Calculated properties

Compound  Space group  System  experimental value  Functional  Remark  Calculated E_gap [eV]
tetragonal S  I4/mmm  at 3 gigapascals  S (Fddd) at ambient pressure: band gap = 2.65 eV (298 K)  HSE06+D3(BJ)  -  0.00
orthorhombic SrLuF5  Immm  at the lattice parameters of SrScF5  -  HSE  -  8.30
ScTaO4  Cmmm  -1% uniaxial strain along [010]  -  LDA  -  2.52
rhombohedral TiInF6  R-3  -  -  LDA  doubtful: it relaxed to a cell whose proportions differ from the given one's by over 8%  0.00